First-principles data

strontium calcium iron oxide (SrCaFe2O6) (P4/mmm) by SevenNet-l3i5 (machine-learned potential) (remark: without LO-TO splitting) => maximum zone-center phonon frequency (no LO-TO splitting) 497 cm-1
indium lithium oxide (In3Li5O4) (C2/m) by MACE-MPA-0 (machine-learned potential) (remark: without LO-TO splitting) => maximum zone-center phonon frequency (no LO-TO splitting) 708 cm-1
Cd2ZnS2Se (I-4m2), under biaxial strain of +1% in the (001) plane, other dimensions fixed by GGA-PBEsol (remark: without LO-TO splitting) => maximum zone-center phonon frequency (no LO-TO splitting) 285 cm-1
W4N3 (I4/mmm) by MACE-MPA-0 (machine-learned potential) (remark: without LO-TO splitting) => maximum zone-center phonon frequency (no LO-TO splitting) 561 cm-1